[r2SCAN+rVV10] ZrO₂ (polar orthorhombic, No. 29) doped with Al and Ta on 6.25% and 6.25% of the cation sites respectively, lattice-matched to the polar phase's (001) plane under +2% biaxial strain, own minimum-energy orientation, cation disorder from a single Zr₂₈Al₂Ta₂O₆₄ SQS: volume per cation = 34.23 Å3, average in-plane stress (positive = tensile, negative = compressive) = 4.5 GPa
[r2SCAN meta-GGA] amorphous gallium zinc oxide with an atomic Ga:Zn ratio of 1:5, O atom (neighbours Zn at 1.84 Å (which has 4 O), Zn at 1.88 Å (4 O), Zn at 1.89 Å (4 O); 3.08 Å from the defect) at an O vacancy holding two H (charge 0; as two H on metals; the missing O was bonded to 4 Zn; nearest metals Zn at 2.0 Å, Zn at 2.1 Å, Zn at 2.4 Å, Zn at 2.8 Å and Zn at 2.9 Å) (remark: not checked against measurements; a learned potential made the glass; includes a lasting rearrangement of the glass; with the core hole its sign may differ): initial-state O 1s core-level shift (CLS) from the mean O binding energy in the defect-free film = -0.86 eV, initial-state ΔBE(O 1s) vs. the same atom without the defect = -0.77 eV
[ωB97X-D3(BJ)] gas-phase protolysis Mo((CH3)3CN)2Cl2 + N2H4 → Mo((CH3)3CN)2(NH2NH)Cl + HCl: newly formed Mo–N bond distance in product 1 = 2.00 Å, Mayer bond order (MBO) of the newly formed Mo–N bond in the first product = 1.25, partial atomic charge (Hirshfeld) on Mo in product 1 = 0.69 e, length of the newly formed H–Cl bond in the second product = 1.28 Å, Mayer bond order of the second product's new hydrogen–chlorine bond = 0.99
[r2SCAN meta-GGA] zincblende gallium(III) phosphide, N-for-P substitution neighboring a P monovacancy, q = +1: Bader charge of one Ga atom 3.8 Å from the defect center = 0.53 e, Bader charge of one Ga atom 3.9 Å from the defect center = 0.94 e, Bader charge of one P atom 4.9 Å from the defect center = -0.78 e, P Bader charge (mean of 4 atoms, 5.0 Å from defect centre) = -0.81 e, Bader charge of one P atom 5.7 Å from the defect center = -0.80 e
[DD-RSH-CAM] cubic CdMg₃Te₄ in P4̄3m, P-for-Cd substitution, chemically ordered alloy (remark: spin-orbit coupling matters here, and is left out; a charge may not be stable): triple donor level (3+/2+) above E_v = 0.10 eV, triple donor level (3+/2+) below E_c = 3.26 eV, donor level (+/0) above E_v = 1.80 eV, donor level (+/0) below E_c = 1.56 eV, acceptor level (0/-) above E_v = 1.89 eV, acceptor level (0/-) below E_c = 1.46 eV
[RPBE + harmonic transition-state theory on rescaled rev-vdW-DF2 geometries and vibrations] inward diffusive transport of O at the mixed Ni–Si termination of NiSi(010), axes b < a < c, the most weakly bound atom of an adsorbed layer of 10.4 O atoms/nm² (6 per cell), with the others left on the surface, from its most stable site up to 2.15 Å deep to that 2.15 to 4.3 Å deep (remark: not checked against measurements; a whole plane shifted sideways, so it may depend on the slab's size; metastable, as a structure with another adatom moved lies lower): log₁₀ rate constant (s⁻¹) at 200 °C = -7.9, log₁₀ rate constant (s⁻¹) at 300 °C = -4.3, log₁₀ rate constant (s⁻¹) at 400 °C = -1.7
[rev-vdW-DF2] solid Fe(C14H8F6) (C14H8F6 has SMILES FC1(F)C(F)(F)C(F)([c-]2cccc2)C1(F)[c-]1cccc1), crystalline molecular solid, P21/c symmetry, primitive-cell Z = 4 (remark: this method missed its lab check on differences between like compounds; this functional's sublimation energies depend on the pseudopotentials): ΔE_sub (static, no vibrations) = 103.6 kJ/mol, ΔH_subl at T = 298 K = 98.5 kJ/mol, ΔE (crystal → unrelaxed gas-phase molecules) = 107.4 kJ/mol, energy change on relaxing an isolated molecule from its crystal geometry = -3.8 kJ/mol
[HSE06 on r2SCAN geometries] amorphous In-Ga-Zn oxide (In:Ga:Zn = 1:3:2), Zn atom (bonded to 4 O; 2.97 Å from the defect) at an O vacancy (charge +2; the missing O was bonded to 1 In, 2 Ga and 1 Zn; nearest metals In at 2.0 Å, Ga at 2.3 Å, Zn at 2.4 Å, Ga at 2.4 Å and In at 2.7 Å) (remark: such values missed their lab check; a learned potential made the glass; includes a lasting rearrangement of the glass; the sign means little, as η is near 1): nuclear quadrupole coupling constant C_Q of ⁶⁷Zn = 16.0 MHz
[rev-vdW-DF2] O₂(a) → 2 O(a) over Rh(211) predosed with Cl to 5.6 atoms/nm², in-plane cell area 1.07 nm² (remark: the saddle is mainly another motion than the bond's breaking): stretched O–O distance of the dissociating bond in the transition state = 1.38 Å, abs(ν_imag) at the TS, rigid slab = 74 1/cm, transition-state net Bader charge of the adsorbate = -0.66 e, ZPE(TS) − ZPE(reactant state) = -0.01 eV
[rev-vdW-DF2] O atom transfer from adsorbed MoOI₂ to the Si-terminated Mo₅Si₃(110) surface, leaving MoI₂* (remark: this method missed its lab check; the saddle has no imaginary mode on a rigid slab): barrier height from the adsorbed reactant to the transition state = 0.36 eV
[r2SCAN meta-GGA] amorphous In-Ga-Zn oxide (In:Ga:Zn = 3:2:1), In atom (bonded to 5 O; 3.18 Å from the defect) at an O vacancy with two H 2.1 and 4.1 Å away (charge +2; as one H on metal and a hydroxyl; the missing O was bonded to 1 In and 2 Ga; the metals nearest to the vacant site are Ga at 2.4 Å, In at 2.5 Å, Ga at 2.6 Å, In at 3.2 Å and In at 3.3 Å) (remark: not checked against measurements; a learned potential made the glass; without the cell's charged background, about 0.2 eV higher per unit of positive charge; with the core hole its sign may differ): initial-state In 1s core-level shift (CLS) from the mean In binding energy in the defect-free film = 0.54 eV, initial-state ΔBE(In 1s) vs. the same atom without the defect = 0.13 eV
[PBEsol on HSE06 geometries] C-type yttrium(III) oxide, Zr-for-Y substitution neighboring an O monovacancy, charge 0, spin 1/2, on the Y site with 6 O at a mean 2.28 Å, about C1 symmetry, nucleus: O with 1 Zr at 2.09 Å and 3 Y at 2.28 to 2.34 Å, 2.09 Å from the atom with the most spin: ¹⁷O Fermi contact term = -1.08 MHz, electron–nuclear dipolar coupling constant T for ¹⁷O (A∥ = A_iso + 2T) = -3.42 MHz, ¹⁷O NQCC = -0.82 MHz, site spin magnetisation (Voronoi-cell integration) = 0.044 electrons
[PBEsol on HSE06 geometries] monoclinic ZrO2 in P21/c, C on O's site next to Sc on Zr's site, charge 0, spin 1/2, on the O site with 3 Zr at a mean 2.09 Å, about C1 symmetry, nucleus: Zr with 6 O at 2.11 to 2.29 Å and 1 C at 2.22 Å, 2.22 Å from the atom with the most spin (remark: this charge is never the stable one): ⁹¹Zr quadrupole coupling constant C_Q = -33.5 MHz, site spin magnetisation (Voronoi-cell integration) = 0.027 electrons
[ωB97M-V//r2SCAN+rVV10 with a CCSD(T) cluster correction] fully hydrogen-covered diamond(111), a single H on each outermost C, etch step (*C)2CH2 + H(g) → (*C)CH3 + *C• (H• breaking the C-C back bond; once the site has reacted with 1 H2), surface area of 0.88 nm² per cell (remark: not checked against measurements; its electronic state is in doubt): reaction energy from the separated reactants to the product = -1.15 eV
[PBEsol on r2SCAN+rVV10 geometries] short-circuited metal-insulator-metal stack (metal: W(110), insulator: wurtzite Al₀.₆₇Sc₀.₃₃N(0001)), 8 cation planes thick, ordered alloy with zigzag chains of the rarer cation, bcc W strained to fit the film, abrupt single-domain model, with 1/3 N added for each outermost cation at its top interface, polarized toward the top interface (remark: not checked against measurements): out-of-plane E-field in the film (negative if depolarizing) = 3.4 MV/cm
[rev-vdW-DF2 on r2SCAN+rVV10 geometries] amorphous hydrogenated carbon (a-C:H) containing 36 at.% hydrogen (C₉₆H₅₄ model), reaction C=C + NH3 → C(NH2)-CH of one molecule with one C=C bond, at the bond site of the lowest-energy saddle point identified (remark: barely checked against measurements; the glass is a bond-switching model; probably about 0.2 eV too low, to judge by coupled cluster on molecules): ΔE‡ relative to the molecule's lowest minimum beside the bond = 2.00 eV
[r2SCAN+rVV10 on r2SCAN geometries] an extra Ta atom in amorphous Si3N4, Fermi level at mid-gap (remark: not checked against measurements; a learned potential made the glass; the guest binds to a flaw of the glass in some cells): energetically favored charge state = 1 e
[r2SCAN+rVV10] amorphous-phase WO₃, reaction W-O + H2S → W-SH + H-O of one molecule with one W-O bond, one 1.93 Å bond taken as typical, in a 109° W–O–W linkage with 6 O on the attacked W and 2 W on the leaving-group O, on reaching the transition state (remark: a learned potential made the glass; its cells are open ones, with large voids; the attacked bond doesn't fully break; a higher saddle may lie on the way): Bader effective charge of the W being attacked = 2.97 e, Bader charge on the leaving O atom = -1.12 e, Bader charge of the sulfur from the molecule = -0.24 e, net atomic charge of the transferred H from Bader analysis = 0.48 e
[PBEsol on HSE06 geometries] wurtzite gallium(III) nitride in P6₃mc, Fe-for-Ga substitution neighboring a S-for-N substitution, charge +1, spin 5/2, about C3v symmetry, nucleus: Ga with 3 N at 1.91 Å and 1 S at 2.26 Å, 3.75 Å from the atom with the most spin, mean of 3 alike: C_Q(⁶⁹Ga) = 40.1 MHz, site spin magnetisation (Voronoi-cell integration) = 0.010 electrons
[HSE06 hybrid DFT] orthorhombic Si₂CN₄ (silicon carbodiimide nitride) in Aea2, interstitial Ta: distance between Ta and its nearest neighbor N in the +4 charge state = 2.09 Å, distance between Ta and its nearest neighbor N in the +3 charge state = 1.96 Å, distance between Ta and its nearest neighbor N in the +2 charge state = 2.03 Å, distance between Ta and its nearest neighbor N in the +1 charge state = 2.04 Å, distance between Ta and its nearest neighbor N in the 0 charge state = 2.07 Å, distance between Ta and its nearest neighbor C in the -1 charge state = 2.10 Å
[r2SCAN+rVV10] As on Ga's site in free-standing monolayer GaS: stable charge state at midgap Fermi level = 0.00 e
[r2SCAN+rVV10] bare anatase TiO2(101), band of the Ti-O stretch of O bonded to Hf and two Ti (mixed with the symmetric Hf-O stretch of O bonded to Hf and two Ti; one mode per cell) at the reacting site after the step HfCl4 → HfCl3* + Cl*, 1.2 nm² cell (remark: such values missed their lab check in r2SCAN+rVV10; the product may have lower forms): harmonic frequency ω = 684 1/cm
[HSE06 on r2SCAN geometries] amorphous indium zinc oxide with an atomic In:Zn ratio of 1:5, Zn atom (bonded to 4 O; 3.18 Å from the defect) at an O vacancy (charge 0; the missing O was bonded to 1 In and 3 Zn; nearest metals Zn at 1.7 Å, Zn at 1.9 Å, Zn at 2.0 Å, In at 2.6 Å and Zn at 3.1 Å) (remark: such values missed their lab check; a learned potential made the glass; it may ionize in a larger cell; the sign means little, as η is near 1): nuclear quadrupole coupling constant C_Q of ⁶⁷Zn = -11.2 MHz
[r2SCAN+rVV10] polar orthorhombic (Pca21) HfO2 with Nd on 6.25% of the cation sites and compensating vacancies on 1.56% of the O sites, (001) film at 0% biaxial strain, one quasi-random Hf30Nd2O63 cell, uniform polarization reversal with oxygen crossing the cation planes, through Pbcm (remark: not checked against measurements): polarisation switching barrier = 156.8 meV per formula unit, ΔE(reversed − initial), same dopant site occupancy = 4.9 meV per formula unit, P_s = ΔP/2 along the c axis = 66.6 μC cm⁻²
[HSE06 hybrid DFT] cubic Al₃InAs₄ in P4̄3m, Cd-for-Al substitution, chemically ordered alloy (remark: not checked against measurements): highest stable defect charge state = 0.00 e, minimum stable charge q_min = -1 e
[HSE06 ΔSCF on r2SCAN+rVV10 geometries] bare β-Si3N4(0001), F atom (bonded to Si of the surface) of reacted hexafluorobutadiene (split into C2F3 (on N and Si), C2F2 (on N and Si) and F (on Si)), coverage 0.67 per nm² (remark: its lab check passed, but had no case like this; the surface is metastable, as it has a lower form; other products may be lower): E_B(F 1s) (adsorbate-free surface E_vac = 0, calibrated to one experimental line) = 691.42 eV
[r2SCAN meta-GGA] an O vacancy near the interface of orthorhombic HfO2(100) on amorphous SiO2, 4.5 Å into the orthorhombic HfO2 from interface 1, at a site bonded to 3 Hf (remark: one site in one model; shallow levels aren't counted; a nearby site is lower; a lower state of another sort isn't counted): favored charge state at E_F = E_V of orthorhombic HfO₂ = 2 e, preferred charge state with E_F at the bottom of the conduction band of orthorhombic HfO₂ = -2 e
[one-shot HSE06 on r2SCAN+rVV10 orbitals and geometries] slab model of the monoclinic Hf₀.₅Zr₀.₅O₂ (111) surface (P21/c, free-standing, 5 cation layers), alternating Hf and Zr planes, 3 HCl adsorbed per 49 Å² cell on each surface (remark: not checked against measurements): surface energy per unit area (mean of both faces, relative to the crystal and free HCl at 0 K) = 0.05 J m⁻², excess energy over the bulk monoclinic (P21/c) polymorph and free HCl molecules at 0 K = 14.0 meV per cation
[r2SCAN meta-GGA] a-InGaZnO (In:Ga:Zn = 1:3:6), O vacancy (charge 0) (remark: not checked against measurements; a learned potential made the glass; with the core hole its sign may differ; some sites may ionize in a larger cell; some sites include a lasting rearrangement of the glass): initial-state O 1s core-electron binding energy shift (ΔCEBE) from the same atoms in the defect-free host, averaged over O within 4 Å of the defect, mean of 33 sites sampled = 0.00 eV, ΔBE(O 1s) (initial state, with defect minus without for the same atoms, mean over O at r ≤ 4 Å from the defect, min over 33 sites) = -0.21 eV, initial-state O 1s binding energy shift (averaged over O atoms within 4 Å of the defect, relative to the same atoms in the defect-free structure, maximum of 33 sites) = 0.14 eV, O 1s initial-state core-level shift, 1σ across 33 sites, per-site mean over O within 4 Å of the defect, relative to the same atoms without the defect = 0.07 eV
[LAK on r2SCAN geometries] Ge-substituted AlSb (F-43m, 1.56% Ge occupancy on the Sb site, 2.7×10²⁰ cm⁻³), periodically repeated neutral impurity, at the pure host's r2SCAN+rVV10 lattice constants, SOC not included (remark: not checked against measurements): Fermi level position below the VBM in a rigid-band model of the undoped host with the same number of holes = 0.115 eV, DOS at the Fermi level in the rigid-band approximation (undoped host, same hole density) = 3.6e+21 per eV per cm³
[r2SCAN meta-GGA] amorphous indium zinc oxide with an atomic In:Zn ratio of 1:1, O atom (bonded to 1 In and 3 Zn at 1.95 to 2.17 Å), pristine, quenched model 6 (remark: such values missed their lab check; a learned potential made the glass): electric quadrupole coupling constant C_Q of the O-17 nucleus = 2.81 MHz, η_Q = 0.64
[binary-encounter-Bethe (BEB) theory on G0W0 levels//ωB97X-D3(BJ)] gaseous ZrMe, name: methylzirconium (remark: not checked against measurements; a ground state's spin is unsure): σ_ion (total, electron impact, 50 eV) = 11.0 Å², σ_ion (total, electron impact, 70 eV) = 10.8 Å², σ_ion (total, electron impact, 100 eV) = 9.87 Å², σ_ion (total, electron impact, 200 eV) = 7.29 Å², σ_ion (total, electron impact, 500 eV) = 4.08 Å², σ_ion (total, electron impact, 1000 eV) = 2.43 Å²